First-principles data

Within rev-vdW-DF2//r2SCAN+rVV10, the reaction SiCl2(g) + Cl* → SiCl3* (insertion in a surface bond) at a surface Ge atom next to Ge on Cl-passivated Si(001)-(2×1) (2.36 nm² cell) (remark: not checked against measurements) is found to have a ΔE_ads before reaction (negative if bound) of -0.29 eV and an overall reaction energy, from the separated reactants to the product of -1.66 eV.
A metal with a share of the trapped electrons at an O vacancy holding one H (charge -1; with two electrons trapped on metals) in amorphous In-Ga-Zn oxide (In:Ga:Zn = 1:3:6) was studied in LAK ΔSCF on r2SCAN geometries (remark: not checked against measurements; a learned potential made the glass; some sites may ionize in a larger cell; some sites aren't minima in HSE06; some sites include a lasting rearrangement of the glass; most sites are probably less stable than at charge +1), where its 1σ scatter in ΔE_B(Ga 2p) over 7 sites where the atom is Ga equals 0.20 eV.